Calculated properties

## δ-Pd2Al3 (P-3m1), Mg substituting for Al (6-fold site), 1 in 27
vdW-DF-cx results
density of electronic states g(E) within roughly 0.4 eV on either side of the Fermi level: 0.246 states/eV per atom

## gamma-dinickel orthosilicate, Se_O, 1 of 16 replaced
r2SCANh results
computed largest eigenvalue gap in the neighborhood of the Fermi level: 2.152 eV
computed E_gap (HOMO-LUMO): 2.152 eV
net spin magnetic moment per cell: 16 Bohr magnetons
maximum local spin moment: 1.746 Bohr magnetons

## CsPbTlBr6 (P312), (11-20) surface, 11.3 Å film
r2SCAN+rVV10 results
remark: doubtful: it includes the strain energy of another functional's geometry
surface energy: 0.16 J/m²

## CsClF2 (C2/m), (010) surface plane, 12.1 Å thick
PBEsol+D3 results
VBM depth below vacuum: 5.98 eV

## Mg4Ta3MnN8 (R-3m), P_N (next to 3 Mg and 3 Ta), 1 of 16 replaced
r²SCAN results
density of electronic states g(E) within roughly 0.4 eV on either side of the Fermi level: 0.243 states/eV per atom
spin polarization around the Fermi energy: 30.38 %
net spin magnetic moment per cell: 9.257 Bohr magnetons
maximum local spin moment: 4.144 Bohr magnetons

## Zr3TiN4 (P-1), C substituting for N (next to 1 Ti and 5 Zr), 1 in 16
r²SCAN results
density of electronic states g(E) within roughly 0.4 eV on either side of the Fermi level: 0.368 states/eV per atom

## SrCa2Mg2Ga2 (R-3m)
PET-OMat-S (machine-learned potential) results
lowest zone-centre optic mode frequency (negative when imaginary): 69.09 cm-1

## Ca2Ni2Zn (Immm)
GGA-PBEsol results
bulk modulus B: 68 GPa

## MgPb3SnS5 (R3m)
HSE results
computed lowest direct band-gap energy E_dir: 0.781 eV

## ordered Cd0.4Zn0.6S0.4Se0.6 (Imm2)
DFT-LDA results
remark: doubtful: it includes the strain energy of another functional's geometry
formation energy from the elements: -0.67 eV per atom

## ScCuSnS3 (P2_1/m)
r2SCAN+SOC results
computed largest eigenvalue gap in the neighborhood of the Fermi level: 1.022 eV
computed E_gap (HOMO-LUMO): 1.022 eV

## Zr3PdCu2Al3 (P-62m)
GGA-PBEsol results
density of electronic states g(E) within roughly 0.4 eV on either side of the Fermi level: 0.566 states/eV per atom